Simulation summary

| formula | symmetry | system | functional | result |
|---|---|---|---|---|
| Cd4 Hg1 Se5(100) surface | I4̄m2 | film 6.5 angstroms in thickness | hybrid DFT (HSE06) | calculated band gap 2.01 eV |
| Mo1 N3 Ta2(010) surface | Pmc2₁ | film 8.9 angstroms in thickness | HISS | electron work function 4.99 eV |